- rhombohedral Pd<sub>4</sub>Ni<sub>3</sub> (#166): MEAM (force field) softest optical mode frequency at q = 0 (negative if unstable) 46.40 cm^-1
- MoSSe, 2D form, biaxially strained in plane by +3%: Stillinger-Weber (force field) (remark: without LO-TO splitting) highest optical phonon frequency at Γ 488 cm^-1
- rhombohedral ordered AgTa<sub>0.5</sub>Nb<sub>0.5</sub>O<sub>3</sub> (#146), under biaxial strain of -1% in the (0001) plane: PET-OMat-S+D3(BJ) (machine-learned potential) average volume per atom 12.2 Å³/atom
- rhombohedral ordered LiTa<sub>0.5</sub>Nb<sub>0.5</sub>O<sub>3</sub> (#148): MACE-MPA-0 (machine-learned potential) (remark: without LO-TO splitting) highest optical phonon frequency at Γ 883 cm^-1
- rhombohedral CuAl<sub>5</sub> (#167): PBEsol average volume per atom 15.4 Å³/atom
- orthorhombic Fe<sub>3</sub>Co<sub>3</sub>Pb<sub>2</sub>C<sub>2</sub> (#47): PBEsol electronic density of states near the Fermi level (within about 0.2 eV) 1.058 states/eV per atom, electron spin polarization in an energy window around E<sub>F</sub> -14.96 %, maximum spin magnetic moment on a single atom 1.529 μB
- orthorhombic Ba<sub>2</sub>SrTi<sub>3</sub>O<sub>9</sub> (#65), ε = +1.6% along [100], all other strain components zero: r2SCAN (remark: doubtful) hole effective mass (harmonic mean over directions) 1.254 m_e
- trigonal ordered AlTe<sub>0.25</sub>Se<sub>0.5</sub>S<sub>0.25</sub> (#156): SevenNet-l3i5+D3(BJ) (machine-learned potential) (remark: without LO-TO splitting) highest optical phonon frequency at Γ 519 cm^-1
- monoclinic Y<sub>2</sub>InN<sub>3</sub> (#12): LDA (remark: doubtful) m<sub>e</sub>* 0.39 m_e
- orthorhombic InBNSb (#25): vdW-DF-C09 average volume per atom 18.3 Å³/atom
- cubic Eu<sub>3</sub>FeO (#221), under biaxial strain of -3% in the (110) plane: PBE total magnetic moment per atom 4.73 μ_B/atom
- monoclinic Si<sub>8</sub>C<sub>7</sub>Ge (#6), under biaxial strain of +1% in the (001) plane, other dimensions fixed: PBE avg. NN distance r<sub>NN</sub> 1.936 Å, shortest Ge–neighbor distance in the first coordination shell 2.223 Å, longest Ge bond length in the first coordination shell 2.265 Å
- zinc-blende Si<sub>0.5</sub>Ge<sub>0.5</sub>, under biaxial strain of +0.8% in the (001) plane: PBEsol ε(0) 15.3
- Na2NbBiO6 (R-3): PBE calculated energy band gap 1.23 eV
- rock-salt RbCl (#225), under biaxial strain of +3% in the (001) plane, other dimensions fixed: GW (G0W0 from PBE) calculated energy band gap 7.58 eV [experiment: unstrained RbCl (Fm-3m): band gap = 8.29 eV]
- tetragonal Ge<sub>2</sub>CO<sub>2</sub> (#119): HSE06@PBE calculated energy band gap 2.74 eV
- hexagonal ScAl<sub>3</sub>C<sub>3</sub> (#194), under biaxial strain of +1.5% in the (0001) plane: r2SCAN lattice strain Δd/d<sub>0</sub> of the (0001) planes -0.609 %
- monoclinic Ga<sub>3</sub>P<sub>2</sub>As (#9): r2SCAN (remark: doubtful: it includes the strain energy of another functional's geometry) energy relative to the Cm ordering -2.060 meV atom⁻¹
- neighborite (NaMgF<sub>3</sub>), under biaxial strain of +2.25% in the (001) plane: PBEsol softest optical mode frequency at q = 0 (negative if unstable) 87.43 cm^-1, average electronic part of the relative permittivity 1.981, long-wavelength refractive index n<sub>∞</sub> averaged over polarisation directions 1.408 [experiment: unstrained NaMgF3 (neighborite, Pnma): refractive index = 1.364 (at 589 nm, mean index)]
- SiS2, sheet, on the lattice of GeS2: PBE+SOC calculated energy band gap 1.72 eV
- willemite-II Si<sub>3</sub>N<sub>4</sub> (#220), under uniaxial strain of +1.2% in the [111] direction: GFN1-xTB (tight binding) calculated smallest valence-to-conduction band gap at the same k-point 4.831 eV [experiment: unstrained Si3N4 (c (cubic), Fd-3m): band gap = 4.8 eV]
- 6H-SiC, under biaxial strain of +2% in the (10-10) plane, other dimensions fixed: GFN1-xTB (tight binding) m<sub>e</sub>* 0.60 m_e [experiment: unstrained SiC (6H, P63mc): electron mass = 0.61 m_e]
- orthorhombic BN (#42), under uniaxial strain of -2.4% in the [100] direction: LDA hole effective mass (harmonic mean over directions) 0.880 m_e, elastic strain energy 14.03 meV atom⁻¹, uniaxial tensile stress (negative in compression) -21.41 GPa
- monoclinic ordered Ge<sub>0.25</sub>Si<sub>0.75</sub>O<sub>2</sub> (#5), under uniaxial strain of -1% in the [001] direction: PBEsol a 7.112 Å, cell length b 7.106 Å, cell parameter along the c axis 6.940 Å, mass density 2.698 g/cm³, avg. NN distance r<sub>NN</sub> 1.634 Å, shortest O–neighbor distance in the first coordination shell 1.619 Å